compound, symmetry, case, method, CH4 adsorption energy ΔE_ads in the molecular state from r2SCAN [eV]
Bi8Rh5, C2/m, (100) face, DFT (r2SCAN), -0.34
SrO, P-3m1, (11-218) face, DFT (r2SCAN), -0.20
Ca5P3, P6_3/mcm, (0001) face, DFT (r2SCAN), -0.25
La3OsIr2In3, P-62m, (10-10) surface, DFT (r2SCAN), -0.16
Sr6ZrO8, Fm-3m, (211) surface, DFT (r2SCAN), -0.26
Ti2Ir2SnTe, P-4m2, (112) surface, DFT (r2SCAN), -0.30
Al13Hf7Sc15C28, R3, (0001) face, DFT (r2SCAN), -0.34
TiHfO4, P2/c, (11-1) face, DFT (r2SCAN), -0.12
Pd7Se6, P4/mmm, (001) face, DFT (r2SCAN), -0.39
VTiRhO6, P2_1, (100) face, DFT (r2SCAN), -0.51
Ca2NF, Pnma, (101) surface, DFT (r2SCAN), -0.16
Mg2Hf5O12, P-1, (100) surface, DFT (r2SCAN), -0.14
Zr4HfN6, Cmcm, (001) face, DFT (r2SCAN), -0.23
FeHo7I12, R-3, (11-20) face, DFT (r2SCAN), -0.16
MgB2C2, Pbcn, (100) surface, DFT (r2SCAN), -0.27
CoNi23Ga12Sb12, C2/m, (100) surface, DFT (r2SCAN), -0.05
HfZnN2, P3m1, (11-20) face, DFT (r2SCAN), -0.19
Th5Pd2O12, Cmmm, (001) face, DFT (r2SCAN), -0.09
Ca2SrSiO5, P-4c2, (112) face, DFT (r2SCAN), -0.17
Ru3GaAs2, Pnma, (101) surface, DFT (r2SCAN), -0.31
Bi3RhMg4Na4, C2/m, (001) face, DFT (r2SCAN), -0.10
Sc3Hf2Ge3, P63/mcm, (0001) surface, DFT (r2SCAN), -0.33
Ti2Sc3Ge3, P6_3/mcm, (0001) face, DFT (r2SCAN), -0.36
Sn2InZr2Y3, Cmcm, (100) face, DFT (r2SCAN), -0.24
trirutile Ta2NiO6, -, (110) face, DFT (r2SCAN), -0.33
InPt2Hf2, P4_2/mnm, (101) face, DFT (r2SCAN), -0.20
ThRh2Ge2, I4/mmm, (001) surface, DFT (r2SCAN), -0.15
Ga3IrCa2, P6_3/mmc, (10-10) face, DFT (r2SCAN), -0.15
TmTcN2, Pnma, (103) surface, DFT (r2SCAN), -0.24
InCu21Rh6RuMg13, R3, (0001) face, DFT (r2SCAN), -0.16
half-Heusler GaPtTa, -, (210) face, DFT (r2SCAN), -0.34
FeMoTa4, P4/mmm, (110) face, DFT (r2SCAN), -0.11